Compound; Symmetry; System; Method; min. optical phonon freq. at Γ (imag. as negative) [cm-1]
La2PdSi3; #25; +3% isotropic strain within the (001) plane; PET-MAD-S 1.6 (machine-learned potential); 75.36